LiVN2 in Pna21 was studied in DFT-r2SCAN, where its ΔE_f equals -1.02 eV/atom.

ordered Bi₂Se₀.₅S₂.₅ in No. 166 was studied in r²SCAN+rVV10, where its calculated band gap equals 0.94 eV.

a (001)-oriented Bi₃O₂S₃ surface in No. 139 was studied in the study of adsorption in HSE06+D4 (starting from r²SCAN+rVV10's structures), where its energy of adsorption of CO from the D4-corrected HSE06 hybrid functional equals -0.17 eV.

Ba₃Pt₄As₄ in No. 71 was studied in DFT-r2SCAN, where its density equals 9.42 g/cc, its ΔE vs. competing phases equals 56 meV/atom, its cohesive energy equals 4.66 eV/atom and its D(E_F) equals 0.36 per eV per atom.

a (110)-oriented ordered ZnSe₀.₂₅S₀.₇₅ surface in No. 215 was studied in DFT-r2SCAN, where its surface energy γ equals 0.51 J/m².

Ag₂CdSnSeS₃ in No. 8 was studied in a fit to the RPA's screening (on r²SCAN's bands), where its range-separation parameter μ equals 1.22 Å⁻¹.

Within DFT-HSE06, Y₃AlN₂ in No. 194 is found to have a calculated band gap of 0.00 eV.

a (201̄)-oriented AgHg₂InSe₄ surface in No. 8 was studied in RPBE (remark: relaxed again to a volume 11% larger than its try's), where its E_ad of H using RPBE equals 0.64 eV.